Compound; Space group; System; Functional; Remark; Result
Mg4MnO5; R-3m; neutral Mg monovacancy (VMg) (site 1 of 2), supercell of 40 atoms; DFT (LDA); doubtful: the moment doesn't fit the electron count, so bands are partly filled on this k-mesh; "total spin moment ms of the cell 17.83 Bohr magnetons; highest spin magnetic moment among all atomic sites 4.358 Bohr magnetons"
WMo3SSe7; P3m1; neutral interstitial Cu (Cu_i), supercell of 36 atoms; rev-vdW-DF2; doubtful; "total spin moment ms of the cell 0.021 Bohr magnetons; highest spin magnetic moment among all atomic sites 0.003 Bohr magnetons"
BiSb3S2Te4; Cm; Mg atom occupying a Sb lattice site (MgSb) (site 3 of 3), 1-in-9 replacement; PBE+D3(BJ); doubtful; "total spin moment ms of the cell 0.374 Bohr magnetons; highest spin magnetic moment among all atomic sites 0.025 Bohr magnetons"
magnesium phosphide (Mg3P2); Pn-3m; Se atom occupying a P lattice site (SeP), 6.25% Se-doped; DFT (r2SCAN); doubtful; "total spin moment ms of the cell 0.181 Bohr magnetons; highest spin magnetic moment among all atomic sites 0.001 Bohr magnetons"
HfSnSi2O8; I-4m2; neutral Sn monovacancy (VSn), supercell of 48 atoms; revPBE; -; "total spin moment ms of the cell 4 Bohr magnetons; highest spin magnetic moment among all atomic sites 0.360 Bohr magnetons"
Ge2Sn3SiN8; Pm; Al substituting for Sn (site 2 of 3), 1 in 6; HSEsol; doubtful; total spin moment ms of the cell 1 Bohr magnetons
In2Ga2Se3Te; -; As atom occupying a Se lattice site (AsSe) (site 3 of 3) in a sheet, 8.33% As-doped; DFT-PBEsol; doubtful; "total spin moment ms of the cell 0.500 Bohr magnetons; highest spin magnetic moment among all atomic sites 0.067 Bohr magnetons"
LaLuSi2O7; C2; Al atom occupying a Si lattice site (AlSi), 25% Al-doped; DFT (LDA); -; "total spin moment ms of the cell 0.905 Bohr magnetons; highest spin magnetic moment among all atomic sites 0.135 Bohr magnetons"
W2MoS3Se3; -; Br substituting for S (site 2 of 3) in a sheet, 1 in 9; DFT (r2SCAN); -; "total spin moment ms of the cell 1 Bohr magnetons; highest spin magnetic moment among all atomic sites 0.489 Bohr magnetons"
CuAu-ordered GaP0.5As0.5; P-4m2; neutral interstitial H (H_i), supercell of 32 atoms; revPBE; doubtful: the moment doesn't fit the electron count, so bands are partly filled on this k-mesh; "total spin moment ms of the cell 0.647 Bohr magnetons; highest spin magnetic moment among all atomic sites 0.088 Bohr magnetons"
CsCNS; Pnma; Ga atom occupying a C lattice site (GaC), 1-in-8 replacement; DFT (r2SCAN); -; "total spin moment ms of the cell 1 Bohr magnetons; highest spin magnetic moment among all atomic sites 0.579 Bohr magnetons"
stishovite (SiO2); P42/mnm; Bi substituting for Si, 1 in 8; r²SCAN+rVV10; doubtful; "total spin moment ms of the cell 0.500 Bohr magnetons; highest spin magnetic moment among all atomic sites 0.119 Bohr magnetons"
TaNbO5; P1; Ti substituting for Ta (site 3 of 3), 1 in 6; DFT-PBEsol; -; "total spin moment ms of the cell 0.992 Bohr magnetons; highest spin magnetic moment among all atomic sites 0.080 Bohr magnetons"
ordered GaP0.6As0.4; Cm; neutral As monovacancy (VAs) (site 2 of 2), supercell of 30 atoms; hybrid DFT (HSE06); -; "total spin moment ms of the cell 1 Bohr magnetons; highest spin magnetic moment among all atomic sites 0.145 Bohr magnetons"
HfZrTi2O8; P2; neutral interstitial H (H_i), supercell of 36 atoms; PBEsol+U; doubtful; "total spin moment ms of the cell 0.475 Bohr magnetons; highest spin magnetic moment among all atomic sites 0.353 Bohr magnetons"
cesium hexafluoroplatinate(IV) (Cs2PtF6); Fm-3m; O atom occupying a F lattice site (OF), 16.7% O-doped; MS2; -; "total spin moment ms of the cell 1 Bohr magnetons; highest spin magnetic moment among all atomic sites 0.384 Bohr magnetons"